Q: What does r2SCAN meta-GGA give for NbVMo2 (Pmma, no. 51)?
A: The mean atoms-in-molecules (AIM) charge on Nb is 0.54 e, the mean atoms-in-molecules (AIM) charge on V is 0.66 e and the mean atoms-in-molecules (AIM) charge on Mo is -0.60 e.

Q: What does r2SCAN meta-GGA give for Ti2MoSn (Cmcm, no. 63)?
A: The mean atoms-in-molecules (AIM) charge on Ti is 1.10 e, the mean atoms-in-molecules (AIM) charge on Mo is -0.98 e and the mean atoms-in-molecules (AIM) charge on Sn is -1.23 e.

Q: What does r2SCAN meta-GGA give for Y2MgIn (P4/mmm)?
A: The mean atoms-in-molecules (AIM) charge on Y is 1.24 e, the mean atoms-in-molecules (AIM) charge on Mg is -0.32 e and the mean atoms-in-molecules (AIM) charge on In is -2.16 e.

Task: estimate the r2SCAN meta-GGA result for Ta6Ru5Pd (Immm, no. 71).
Answer: mean atoms-in-molecules (AIM) charge on Ta 1.16 e, mean atoms-in-molecules (AIM) charge on Ru -1.18 e and mean atoms-in-molecules (AIM) charge on Pd -1.03 e

Q: What does r2SCAN+U give for BaFeO3 (Cmcm, no. 63)?
A: The mean atoms-in-molecules (AIM) charge on Ba is 1.65 e, the mean atoms-in-molecules (AIM) charge on Fe is 1.74 e and the mean atoms-in-molecules (AIM) charge on O is -1.13 e.

Task: estimate the r2SCAN meta-GGA result for RuPd3Pt12 (P4/mmm, no. 123).
Answer: mean atoms-in-molecules (AIM) charge on Ru 0.59 e, mean atoms-in-molecules (AIM) charge on Pd 0.18 e and mean atoms-in-molecules (AIM) charge on Pt -0.09 e

Task: estimate the r2SCAN meta-GGA result for HfCo4Pd (F-43m, no. 216).
Answer: mean atoms-in-molecules (AIM) charge on Hf 1.67 e, mean atoms-in-molecules (AIM) charge on Co -0.25 e and mean atoms-in-molecules (AIM) charge on Pd -0.68 e

Task: estimate the r2SCAN meta-GGA result for ScCoAl (P-62m).
Answer: mean atoms-in-molecules (AIM) charge on Sc 1.48 e, mean atoms-in-molecules (AIM) charge on Co -2.45 e and mean atoms-in-molecules (AIM) charge on Al 0.96 e

Q: What does r2SCAN+rVV10 give for CsRb2At3 (P-3m1, no. 164)?
A: The mean atoms-in-molecules (AIM) charge on Cs is 0.79 e, the mean atoms-in-molecules (AIM) charge on Rb is 0.81 e and the mean atoms-in-molecules (AIM) charge on At is -0.80 e.

Task: estimate the r2SCAN+rVV10 result for C9H10N4O2 (P-1).
Answer: mean atoms-in-molecules (AIM) charge on C 0.40 e, mean atoms-in-molecules (AIM) charge on H 0.10 e, mean atoms-in-molecules (AIM) charge on O -0.50 e and mean atoms-in-molecules (AIM) charge on N -0.88 e

Q: What does r2SCAN meta-GGA give for RhCuIn2 (P4/mmm, no. 123)?
A: The mean atoms-in-molecules (AIM) charge on Rh is -0.76 e, the mean atoms-in-molecules (AIM) charge on Cu is -0.20 e and the mean atoms-in-molecules (AIM) charge on In is 0.48 e.

Q: What does r2SCAN meta-GGA give for LaMg2Al2 (I4/mmm, no. 139)?
A: The mean atoms-in-molecules (AIM) charge on La is 1.35 e, the mean atoms-in-molecules (AIM) charge on Mg is 1.36 e and the mean atoms-in-molecules (AIM) charge on Al is -2.04 e.

Q: What does r2SCAN meta-GGA give for Fe4CoNi7 (P-1, no. 2)?
A: The mean atoms-in-molecules (AIM) charge on Fe is 0.37 e, the mean atoms-in-molecules (AIM) charge on Co is 0.11 e and the mean atoms-in-molecules (AIM) charge on Ni is -0.23 e.

Task: estimate the r2SCAN+rVV10 result for C16H6Cu2N16 (P21/c).
Answer: mean atoms-in-molecules (AIM) charge on Cu 1.22 e, mean atoms-in-molecules (AIM) charge on C 1.19 e, mean atoms-in-molecules (AIM) charge on N -1.40 e and mean atoms-in-molecules (AIM) charge on H 0.16 e

Q: What does r2SCAN meta-GGA give for La2PdGa3Ge4 (P-4m2, no. 115)?
A: The mean atoms-in-molecules (AIM) charge on La is 1.56 e, the mean atoms-in-molecules (AIM) charge on Pd is -0.74 e, the mean atoms-in-molecules (AIM) charge on Ga is -0.03 e and the mean atoms-in-molecules (AIM) charge on Ge is -0.57 e.

Q: What does r2SCAN meta-GGA give for Ta3CoGa2C (Fd-3m, no. 227)?
A: The mean atoms-in-molecules (AIM) charge on Ta is 1.21 e, the mean atoms-in-molecules (AIM) charge on Co is -0.72 e, the mean atoms-in-molecules (AIM) charge on Ga is -0.41 e and the mean atoms-in-molecules (AIM) charge on C is -2.09 e.

Q: What does r2SCAN meta-GGA give for Hf3Al3C (Fd-3m)?
A: The mean atoms-in-molecules (AIM) charge on Hf is 1.36 e, the mean atoms-in-molecules (AIM) charge on Al is -0.62 e and the mean atoms-in-molecules (AIM) charge on C is -2.22 e.

Q: What does r2SCAN+U give for Rb2Np3RuO12 (P-1, no. 2)?
A: The mean atoms-in-molecules (AIM) charge on Rb is 0.93 e, the mean atoms-in-molecules (AIM) charge on Np is 2.85 e, the mean atoms-in-molecules (AIM) charge on Ru is 2.02 e and the mean atoms-in-molecules (AIM) charge on O is -1.04 e.

Task: estimate the r2SCAN meta-GGA result for Sr2Pt7AlP3 (I-4m2, no. 119).
Answer: mean atoms-in-molecules (AIM) charge on Sr 1.41 e, mean atoms-in-molecules (AIM) charge on Pt -0.62 e, mean atoms-in-molecules (AIM) charge on Al 2.08 e and mean atoms-in-molecules (AIM) charge on P -0.18 e

Q: What does r2SCAN meta-GGA give for Hf3RhO (Cmcm, no. 63)?
A: The mean atoms-in-molecules (AIM) charge on Hf is 1.33 e, the mean atoms-in-molecules (AIM) charge on Rh is -2.46 e and the mean atoms-in-molecules (AIM) charge on O is -1.53 e.

Q: What does r2SCAN meta-GGA give for Sr3Pt3Zn (Cmcm, no. 63)?
A: The mean atoms-in-molecules (AIM) charge on Sr is 1.33 e, the mean atoms-in-molecules (AIM) charge on Pt is -1.37 e and the mean atoms-in-molecules (AIM) charge on Zn is 0.12 e.

Task: estimate the r2SCAN meta-GGA result for Dy2NiSn6 (Cmmm, no. 65).
Answer: mean atoms-in-molecules (AIM) charge on Dy 1.44 e, mean atoms-in-molecules (AIM) charge on Ni -0.53 e and mean atoms-in-molecules (AIM) charge on Sn -0.39 e

Task: estimate the r2SCAN meta-GGA result for CaNiRhGe2 (I-4m2, no. 119).
Answer: mean atoms-in-molecules (AIM) charge on Ca 1.41 e, mean atoms-in-molecules (AIM) charge on Ni -0.17 e, mean atoms-in-molecules (AIM) charge on Rh -0.71 e and mean atoms-in-molecules (AIM) charge on Ge -0.27 e

Q: What does r2SCAN+rVV10 give for SrZnSb2 (I4/mmm, no. 139)?
A: The mean atoms-in-molecules (AIM) charge on Sr is 1.40 e, the mean atoms-in-molecules (AIM) charge on Zn is 0.29 e and the mean atoms-in-molecules (AIM) charge on Sb is -0.84 e.

Task: estimate the r2SCAN+rVV10 result for C12H10N4 (P2_1/c, no. 14).
Answer: mean atoms-in-molecules (AIM) charge on C 0.28 e, mean atoms-in-molecules (AIM) charge on H 0.09 e and mean atoms-in-molecules (AIM) charge on N -1.05 e

Task: estimate the r2SCAN meta-GGA result for Pd6CuZn (P4/mmm).
Answer: mean atoms-in-molecules (AIM) charge on Pd -0.15 e, mean atoms-in-molecules (AIM) charge on Cu 0.32 e and mean atoms-in-molecules (AIM) charge on Zn 0.59 e

Q: What does r2SCAN meta-GGA give for MgZr2Sn (P4/mmm, no. 123)?
A: The mean atoms-in-molecules (AIM) charge on Zr is 0.33 e and the mean atoms-in-molecules (AIM) charge on Sn is -1.99 e.

Task: estimate the r2SCAN meta-GGA result for Li6O(AsO4)Br (F-43m, no. 216).
Answer: mean atoms-in-molecules (AIM) charge on Li 0.90 e, mean atoms-in-molecules (AIM) charge on As 2.78 e, mean atoms-in-molecules (AIM) charge on O -1.45 e and mean atoms-in-molecules (AIM) charge on Br -0.89 e

Task: estimate the r2SCAN+rVV10 result for Bi2AlSe2BrCl4 (P-1, no. 2).
Answer: mean atoms-in-molecules (AIM) charge on Bi 1.26 e, mean atoms-in-molecules (AIM) charge on Al 2.46 e, mean atoms-in-molecules (AIM) charge on Se -0.58 e, mean atoms-in-molecules (AIM) charge on Br -0.60 e and mean atoms-in-molecules (AIM) charge on Cl -0.80 e

Q: What does r2SCAN+U give for Ni3(PO4)(P2O7) (P21/c)?
A: The mean atoms-in-molecules (AIM) charge on Ni is 1.46 e, the mean atoms-in-molecules (AIM) charge on P is 3.86 e and the mean atoms-in-molecules (AIM) charge on O is -1.45 e.

Q: What does r2SCAN meta-GGA give for Sc2Ni2BiSb (Pm, no. 6)?
A: The mean atoms-in-molecules (AIM) charge on Sc is 1.53 e, the mean atoms-in-molecules (AIM) charge on Ni is -0.85 e, the mean atoms-in-molecules (AIM) charge on Bi is -0.68 e and the mean atoms-in-molecules (AIM) charge on Sb is -0.69 e.

Task: estimate the r2SCAN meta-GGA result for LuPtSn (P-62m, no. 189).
Answer: mean atoms-in-molecules (AIM) charge on Lu 1.72 e, mean atoms-in-molecules (AIM) charge on Pt -1.82 e and mean atoms-in-molecules (AIM) charge on Sn 0.10 e